At the PBE level, TiSiO4 (space group Cmmm) shows an enthalpy of formation of -2.75 eV/atom. According to LAK, SnPbSi2Ge4 (space group I-4, No. 82) has an enthalpy of formation of 0.12 eV/atom. At the LDA level, sodium yttrium oxide (NaYO2) (space group R-3m, No. 166) (remark: doubtful: it includes the strain energy of another functional's geometry) shows an enthalpy of formation of -3.14 eV/atom. At the optB88-vdW level, corundum-type titanium(III) oxide (space group R-3c, No. 167) (remark: doubtful: it includes the strain energy of another functional's geometry) shows an enthalpy of formation of -3.36 eV/atom. In the lab, it shows a formation enthalpy of -1570 kJ/mol, or -3.25 eV/atom (298 K). According to LDA, Hf3Zr3C2N4 (space group Pm, No. 6) (remark: doubtful: it includes the strain energy of another functional's geometry) has an enthalpy of formation of -1.81 eV/atom. At the LDA level, Ta3Nb3Sn2 (space group Pmm2) (remark: doubtful: it includes the strain energy of another functional's geometry) shows an enthalpy of formation of -0.11 eV/atom. According to TPSS, ordered Ge0.5Si0.5O2 (space group I4_1md, No. 109) (remark: doubtful: it includes the strain energy of another functional's geometry) has an enthalpy of formation of -2.23 eV/atom. At the PBEsol level, ordered Ge0.8Sn0.1Si0.1 (space group Cm, No. 8) shows an enthalpy of formation of 0.02 eV/atom. According to MACE-MPA-0+D3(BJ) (machine-learned potential), HfZrSiGeO8 (space group I-4m2, No. 119) has an enthalpy of formation of -3.08 eV/atom. At the r²SCAN level, Al2B4P5N (space group C222, No. 21) shows an enthalpy of formation of -0.20 eV/atom. According to PET-MAD-S 1.6 (machine-learned potential), an isolated sheet of cadmium chloride (CdCl2) (space group P-4m2, No. 115) (1 monolayer) (remark: doubtful: it includes the strain energy of another functional's geometry) has an enthalpy of formation of -1.26 eV/atom. At the rev-vdW-DF2 level, PdNiSi2 (space group P2_1/m, No. 11) (remark: doubtful: it includes the strain energy of another functional's geometry) shows an enthalpy of formation of -0.49 eV/atom.